Computed values

Within LDA, Pb6Se2SBr6 (C2/m) (remark: doubtful: it includes the strain energy of another functional's geometry) is found to have an energy of mixing from Pb2SeBr2 and Pb2SBr2 in the R-3m structure of 1.394 meV/atom.